Computed values

[DFT-r2SCAN] In₃AlP₃Sb [R3m]: electron effective mass = 0.11 mₑ
[DFT (LDA)] MgCd₄Te₅ [R3m]: electron effective mass = 0.07 mₑ
[DFT (LDA)] CaSbO₂Cl [P2₁/m]: electron effective mass = 0.80 mₑ
[optB86b-vdW] Rh₂SbAsSe₂ [P2₁]: electron effective mass = 0.40 mₑ